Crystal & Space group & Case & Theory & Remark & Result \\
\hline
AlIn$_3$NP$_3$ & Amm2 & - & GAM & - & volume per atom 22.1 A^3/atom \\
PbLi$_8$ & I4/mmm & - & DFT-r2SCAN & - & lowest zone-center optical phonon frequency (negative if imaginary) 109.5 cm⁻¹ \\
PbGaZn$_4$Ag$_2$Ba$_2$ & C2 & uniaxial [010] strain of -2.4% & DFT-r2SCAN & - & lattice parameter a 6.802 Å; cell parameter along the b axis 10.29 Å; lattice constant c 6.806 Å; density 7.176 g/cm3; avg. NN distance r$_{NN}$ 2.788 Å; minimum first-shell coordination distance d$_{min}$ of Ga 2.488 Å \\
ordered Mg$_{0.8}$Hg$_{0.2}$S$_{0.4}$Te$_{0.6}$ & Cm & - & MACE-MPA-0 (machine-learned potential) & - & lowest zone-center optical phonon frequency (negative if imaginary) 22.59 cm⁻¹ \\
Co$_2$RhMgC & P4/mmm & - & DFT-r2SCAN & - & density of electronic states g(E) within roughly 0.2 eV on either side of the Fermi level 0.501 states/eV per atom; spin polarisation of the electronic states near the Fermi level 3.88 %; maximum local spin moment 1.263 Bohr magnetons \\
GaAl$_4$N$_4$As & I-4m2 & - & vdW-DF-cx & doubtful & density of electronic states g(E) within roughly 0.2 eV on either side of the Fermi level 0.112 states/eV per atom \\
Ag$_4$AuSc$_5$ & P4/mmm & - & PET-OMat-S (machine-learned potential) & - & bulk modulus K 81 GPa \\
Al$_2$Cd$_2$Te$_4$Se & P-3m1 & - & PET-OMat-S+D3(BJ) (machine-learned potential) & - & volume per atom 29.1 A^3/atom \\